Simulation summary

Calculations on Cu₃KS₃ in No. 12 with r²SCAN+rVV10 yield a magnetic moment per atom of 0.0 Bohr magnetons per atom.